Task: estimate the DFT (r2SCAN) result for Ba₂Pt₅B₄ [C2/m, no. 12].
Answer: mean Bader basin volume V_Bader of Ba 22.7 Å^3, mean Bader basin volume V_Bader of Pt 20.0 Å^3 and mean Bader basin volume V_Bader of B 8.2 Å^3

Task: estimate the DFT (r2SCAN) result for MnSiON [Pca21].
Answer: mean Bader basin volume V_Bader of Mn 9.8 Å^3, mean Bader basin volume V_Bader of Si 9.4 Å^3, mean Bader basin volume V_Bader of O 12.4 Å^3 and mean Bader basin volume V_Bader of N 13.2 Å^3

Q: What does DFT (r2SCAN) give for La₂Ag₅Al₃ [P4̄m2, no. 115]?
A: The mean Bader basin volume V_Bader of La is 24.0 Å^3, the mean Bader basin volume V_Bader of Ag is 23.8 Å^3 and the mean Bader basin volume V_Bader of Al is 17.0 Å^3.

Task: estimate the r2SCAN+U result for K₃Np(PO₄)₂ [P2₁/m, no. 11].
Answer: mean Bader basin volume V_Bader of K 18.1 Å^3, mean Bader basin volume V_Bader of Np 18.3 Å^3, mean Bader basin volume V_Bader of P 2.8 Å^3 and mean Bader basin volume V_Bader of O 15.5 Å^3

Task: estimate the r2SCAN+U result for elpasolite K₂NaFeF₆.
Answer: mean Bader basin volume V_Bader of K 19.0 Å^3, mean Bader basin volume V_Bader of Na 7.3 Å^3, mean Bader basin volume V_Bader of Fe 7.0 Å^3 and mean Bader basin volume V_Bader of F 15.0 Å^3

Q: What does DFT (r2SCAN) give for Li₂PbHfF₈ [I4̄, no. 82]?
A: The mean Bader basin volume V_Bader of Li is 3.2 Å^3, the mean Bader basin volume V_Bader of Pb is 19.7 Å^3, the mean Bader basin volume V_Bader of Hf is 9.2 Å^3 and the mean Bader basin volume V_Bader of F is 14.2 Å^3.

Q: What does DFT (r2SCAN) give for SrAlSbO₅ [C2/c, no. 15]?
A: The mean Bader basin volume V_Bader of Sr is 16.5 Å^3, the mean Bader basin volume V_Bader of Al is 3.6 Å^3, the mean Bader basin volume V_Bader of Sb is 8.7 Å^3 and the mean Bader basin volume V_Bader of O is 15.2 Å^3.

Task: estimate the DFT (r2SCAN) result for YNiP [P6̄m2, no. 187].
Answer: mean Bader basin volume V_Bader of Y 14.5 Å^3, mean Bader basin volume V_Bader of Ni 15.6 Å^3 and mean Bader basin volume V_Bader of P 20.7 Å^3

Q: What does DFT (r2SCAN) give for Ta₈NbW₂ [C2/m, no. 12]?
A: The mean Bader basin volume V_Bader of Ta is 17.1 Å^3, the mean Bader basin volume V_Bader of Nb is 16.6 Å^3 and the mean Bader basin volume V_Bader of W is 19.9 Å^3.

Q: What does DFT (r2SCAN) give for Rb₄BeO₃ [P1̄, no. 2]?
A: The mean Bader basin volume V_Bader of Rb is 25.5 Å^3, the mean Bader basin volume V_Bader of Be is 1.7 Å^3 and the mean Bader basin volume V_Bader of O is 19.4 Å^3.

Task: estimate the r2SCAN+rVV10 result for C₁₈H₁₅ClN₂O₂S [P1̄, no. 2].
Answer: mean Bader basin volume V_Bader of C 10.1 Å^3, mean Bader basin volume V_Bader of H 6.4 Å^3, mean Bader basin volume V_Bader of O 18.9 Å^3, mean Bader basin volume V_Bader of N 16.0 Å^3, mean Bader basin volume V_Bader of S 6.8 Å^3 and mean Bader basin volume V_Bader of Cl 33.2 Å^3

Q: What does r2SCAN+rVV10 give for C₁₈H₄₂B₂₀ [P1̄, no. 2]?
A: The mean Bader basin volume V_Bader of C is 10.0 Å^3, the mean Bader basin volume V_Bader of H is 9.0 Å^3 and the mean Bader basin volume V_Bader of B is 5.6 Å^3.

Q: What does DFT (r2SCAN) give for La2ScCu2 [P4/mbm]?
A: The mean Bader basin volume V_Bader of La is 25.5 Å^3, the mean Bader basin volume V_Bader of Sc is 21.4 Å^3 and the mean Bader basin volume V_Bader of Cu is 25.2 Å^3.

Task: estimate the DFT (r2SCAN) result for Ca₂La₂RhPt₂ [C2/m, no. 12].
Answer: mean Bader basin volume V_Bader of Ca 17.2 Å^3, mean Bader basin volume V_Bader of La 24.4 Å^3, mean Bader basin volume V_Bader of Rh 37.0 Å^3 and mean Bader basin volume V_Bader of Pt 37.4 Å^3

Task: estimate the DFT (r2SCAN) result for YBi2InO6 [P21/c].
Answer: mean Bader basin volume V_Bader of Y 12.2 Å^3, mean Bader basin volume V_Bader of Bi 18.1 Å^3, mean Bader basin volume V_Bader of In 11.7 Å^3 and mean Bader basin volume V_Bader of O 13.9 Å^3

Task: estimate the DFT (r2SCAN) result for BaSr₆Ca₈ [R3̄, no. 148].
Answer: mean Bader basin volume V_Bader of Ba 48.8 Å^3, mean Bader basin volume V_Bader of Sr 44.4 Å^3 and mean Bader basin volume V_Bader of Ca 46.8 Å^3

Q: What does r2SCAN+rVV10 give for SrPb₃I₂Br₆ [C2/m, no. 12]?
A: The mean Bader basin volume V_Bader of Sr is 19.8 Å^3, the mean Bader basin volume V_Bader of Pb is 25.9 Å^3, the mean Bader basin volume V_Bader of I is 51.0 Å^3 and the mean Bader basin volume V_Bader of Br is 42.7 Å^3.

Task: estimate the DFT (r2SCAN) result for CuCr₄GeS₈ [F4̄3m, no. 216].
Answer: mean Bader basin volume V_Bader of Cu 14.2 Å^3, mean Bader basin volume V_Bader of Cr 9.6 Å^3, mean Bader basin volume V_Bader of Ge 16.5 Å^3 and mean Bader basin volume V_Bader of S 22.6 Å^3

Q: What does DFT (r2SCAN) give for RbRuO₄ [I4₁/a, no. 88]?
A: The mean Bader basin volume V_Bader of Rb is 25.9 Å^3, the mean Bader basin volume V_Bader of Ru is 11.7 Å^3 and the mean Bader basin volume V_Bader of O is 18.5 Å^3.

Q: What does r2SCAN+rVV10 give for C₂₈H₃₄CdN₆O₁₀ [P1̄, no. 2]?
A: The mean Bader basin volume V_Bader of N is 14.5 Å^3, the mean Bader basin volume V_Bader of H is 4.9 Å^3, the mean Bader basin volume V_Bader of Cd is 14.8 Å^3, the mean Bader basin volume V_Bader of C is 9.2 Å^3 and the mean Bader basin volume V_Bader of O is 17.6 Å^3.

Task: estimate the DFT (r2SCAN) result for Hf₅O₂N₅ [C2/m, no. 12].
Answer: mean Bader basin volume V_Bader of Hf 10.4 Å^3, mean Bader basin volume V_Bader of O 11.7 Å^3 and mean Bader basin volume V_Bader of N 12.7 Å^3

Q: What does DFT (r2SCAN) give for Co₂AuSi₄ [R3̄m, no. 166]?
A: The mean Bader basin volume V_Bader of Co is 12.8 Å^3, the mean Bader basin volume V_Bader of Au is 21.7 Å^3 and the mean Bader basin volume V_Bader of Si is 12.3 Å^3.

Task: estimate the DFT (r2SCAN) result for Sr4Ge5Si2 [P2/m].
Answer: mean Bader basin volume V_Bader of Sr 20.0 Å^3, mean Bader basin volume V_Bader of Ge 29.4 Å^3 and mean Bader basin volume V_Bader of Si 25.4 Å^3

Task: estimate the DFT (r2SCAN) result for YCo₆Si₄ [P6̄m2, no. 187].
Answer: mean Bader basin volume V_Bader of Y 13.4 Å^3, mean Bader basin volume V_Bader of Co 12.0 Å^3 and mean Bader basin volume V_Bader of Si 11.9 Å^3